{"formula": "ordered Hf0.5Ti0.5Pd2", "sg": "C2/m, #12", "xc": "DFT-r2SCAN", "optical reflectivity R at 450 nm [%]": 48, "optical reflectivity R at 550 nm [%]": 44, "optical reflectivity R at 633 nm [%]": 45, "optical reflectivity R at 650 nm [%]": 45}
{"formula": "Ru2TiGa", "sg": "P4/mmm", "xc": "DFT-r2SCAN", "optical reflectivity R at 450 nm [%]": 57, "optical reflectivity R at 550 nm [%]": 54, "optical reflectivity R at 633 nm [%]": 50, "optical reflectivity R at 650 nm [%]": 49}
{"formula": "C10H6Br2O", "sg": "P212121", "xc": "r2SCAN+rVV10", "mean Bader basin volume V_Bader of C [Å³]": 10.3, "mean Bader basin volume V_Bader of H [Å³]": 5.9, "mean Bader basin volume V_Bader of O [Å³]": 16.0, "mean Bader basin volume V_Bader of Br [Å³]": 34.2}
{"formula": "AuCrSnS3", "sg": "Cmcm", "xc": "DFT-r2SCAN", "electric field gradient (EFG) V_zz at chromium nuclei [×10²¹ V/m²]": 4.45, "chromium electric field gradient (EFG) asymmetry parameter": 0.25, "magnitude of e²qQ/h at the Cr site [MHz]": 16.1, "highest-frequency Cr NQR line [MHz]": 8.15, "electric field gradient (EFG) V_zz at tin nuclei [×10²¹ V/m²]": -15.0, "tin electric field gradient (EFG) asymmetry parameter": 0.60}